Calculated properties

| crystal | space group | theory | result |
|---|---|---|---|
| AlB2-type YB2 | P6/mmm | PBEsol | logarithmic mean energy of the phonons that couple 39.9 meV; London penetration depth without defects 44 nm; coherence length without defects 1399 nm; product of λ and the phonons' mean square energy 957 meV² |
| YMgTl2 | Fm-3m, cubic | PBEsol | logarithmic mean energy of the phonons that couple 5.3 meV; London penetration depth without defects 42 nm; coherence length without defects 244 nm; spread of the superconducting gap over the Fermi surface 32 %; product of λ and the phonons' mean square energy 66 meV² |
| pyrite-type PdSe2 | - | PBEsol | logarithmic mean energy of the phonons that couple 12.7 meV; London penetration depth without defects 78 nm; coherence length without defects 34 nm; spread of the superconducting gap over the Fermi surface 46 %; product of λ and the phonons' mean square energy 219 meV² |
| TaS | P-6m2, hexagonal | PBEsol | logarithmic mean energy of the phonons that couple 16.1 meV; London penetration depth without defects 38 nm; coherence length without defects 68 nm; spread of the superconducting gap over the Fermi surface 60 %; product of λ and the phonons' mean square energy 437 meV² |